First-principles data

diffusion of B through the fcc Ir lattice by RPBE (remark: the same calculation in r2SCAN missed its lab check) => energy of the substitutional B above the most stable state of B there 0.68 eV, energy of the interstitial B above the most stable state of B there 0.00 eV
B diffusion within the Σ5 symmetric tilt grain boundary with (310) boundary plane and [001] tilt axis in fcc Rh by r²SCAN (remark: this method missed its lab check) => energy of the substitutional B above the most stable state of B there 1.37 eV, energy of the interstitial B above the most stable state of B there 0.00 eV
B diffusion along the coincidence interface of Cu(111) with Ta-terminated WC-type TaN(0001), matched at 4:3 surface cells, rotated by 30°, TaN strained by -0.6% and -0.6% by r²SCAN (remark: this method missed its lab check; an idealized interface) => energy of the substitutional B above the most stable state of B there 0.21 eV, energy of the interstitial B above the most stable state of B there 0.00 eV